Hf5Tl2B8 in P-6m2 by r2SCAN -> average volume per atom 12.8 Å^3/atom
PbHf6Ta2Sb4S24 in #162 by r2SCAN -> computed band gap 1.27 eV
Li4RuH6 in P4/mnc by HSE06 -> computed minimum direct band gap 3.97 eV
K3YIr2Te6 in #12 by r2SCAN+rVV10 -> total magnetic moment per atom 0.00 μ_B/atom